alpha-quartz SiO2 (P3221), Ga on Si's site next to interstitial Li, in its lowest form at each charge by hybrid DFT (HSE06) (remark: not checked against measurements) → lowest principal value of the elastic dipole (positive if it expands the crystal) (charge 0) 1.2 eV, middle principal value of the elastic dipole (positive if it expands the crystal) (charge 0) 1.9 eV, highest principal value of the elastic dipole (positive if it expands the crystal) (charge 0) 6.3 eV
amorphous oxide of In and Ga in the atomic ratio 2:1, O atom (bonded to 2 In and 2 Ga; 2.31 Å from the defect) at an O vacancy holding one H (charge -1; as H on metal; the missing O was bonded to 1 In and 2 Ga; nearest metals Ga at 1.7 Å, Ga at 1.9 Å, In at 1.9 Å, In at 3.2 Å and In at 3.3 Å) by DFT (r2SCAN) (remark: such values missed their lab check; a learned potential made the glass; it may ionize in a larger cell; metals trap two of the electrons, and in HSE06 such forms are almost never as stable as charge +1; the sign means little, as η is near 1) → quadrupole coupling C_Q of ¹⁷O -2.26 MHz, field-gradient asymmetry η 0.92